First-principles data

* CsTi2Ta2Ru7Sb6 in I-4m2: optB86b-vdW calculated density 9.05 g/cm³, energy relative to competing phases 117 meV per atom, density of states at the Fermi level 0.52 per eV per atom
* K2 Na1 O5 Ru1 in P31: r2SCAN meta-GGA net magnetization 0.00 μ_B/atom